Calculated properties

| compound | system | method | remark | result |
|---|---|---|---|---|
| Cu(100) (clean surface) | C atom (bonded to 3 C) of intact adsorbed Ru(EtCp)2, θ = 0.99 nm⁻² | r2SCAN+rVV10 | partly dissociated, with a bond stretched by over 18% | shortest bond length C-C 1.42 Å; longest bond length C-C 1.50 Å; height above the adsorbate-free surface's top heavy atom 2.3 Å |
| hydrogen-free diamond(100) (2×1) symmetric-dimer surface | surface C atom (bonded to 3 C, and to Al of the adsorbate; 0.1 Å above the adsorbate-free surface's top heavy atom) beside reacted AlMe2Cl (split into CH2AlCl (on C), CH3 (on C) and H (on C)), θ = 0.99 nm⁻² | r2SCAN+rVV10 | other products may be lower | shortest bond length C-C 1.52 Å; longest bond length C-C 1.65 Å; bond length C-Al (to the adsorbate) 1.96 Å |